[r²SCAN+rVV10] otherwise H-covered 2×1 surface of 3C-SiC(001), reaction Cl* → Cl(g) (desorption of a radical) at a surface Si atom, next to an H-covered Si atom, in-plane cell area 1.52 nm²: d(Si–Cl) before cleavage = 2.08 angstrom